DFT results

compound; symmetry; method; E_form [eV atom⁻¹]
Ti₄PdSe₈; R3̄m, #166; r²SCAN; -1.1
CoBa₂Cl₆; P2₁/c, #14; r²SCAN+U+rVV10; -2.3
SnHo₃Na₃S₈; R3̄m, #166; r²SCAN; -1.8
VO(AsO₄) (vanadyl arsenate); P2₁/c, #14; r²SCAN; -1.9